First-principles data

When a freestanding HfO2 membrane with (101) faces and 5 cation layers, derived from the tetragonal P42/nmc polymorph (Miller indices referred to a 3.6 × 3.6 × 5.2 Å cell, 2 H2O adsorbed per 45 Å² surface cell on each side) is calculated with r2SCAN on r2SCAN+rVV10 geometries (remark: not checked against measurements), the parent-crystal ΔE vs. bulk monoclinic (P21/c) is 147.5 meV per cation.
We ran HSE06 on r2SCAN+rVV10 geometries on a free-standing (010) slab of polar orthorhombic (Pca21) Hf0.5Zr0.5O2 with 6 cation layers (polar c axis, alternating Hf and Zr planes, 1×2 supercell, clean surfaces) (remark: not checked against measurements) and found that its parent-crystal ΔE vs. bulk monoclinic (P21/c) is 66.5 meV per cation.
We ran one-shot HSE06 on r2SCAN+rVV10 orbitals and geometries on a freestanding ZrO2 membrane with (110) faces and 4 cation layers, derived from the centrosymmetric Pbcn polymorph (Miller indices referred to a 5.0 × 5.6 × 5.2 Å cell, 2 H2O adsorbed per 39 Å² surface cell on each side) (remark: not checked against measurements) and found that its parent-crystal ΔE vs. bulk monoclinic (P21/c) is 108.6 meV per cation.